Calculated properties

At the level of a mean-field microkinetic model on optB88-vdW//rev-vdW-DF2 (worse than guessing on published processes), thermal ALD of Ir on Ir(211) using sequential pulses of CpIr(C2H4)2, O2 and H2 (doses: 10 Pa for 2 s then 100 Pa for 10 s then 100 Pa for 10 s, with 5 s purges) (remark: this model missed its lab check; every site acts as a step edge in the model; the precursor already loosens a ligand as it lands; the model has no sink for the precursor's carbon, so any that stays limits growth; self-limited growth; the outcome rests on a by-product's vapour pressure, which is very unsure) shows a net Ir GPC at 400 °C of 3.8 atoms/nm².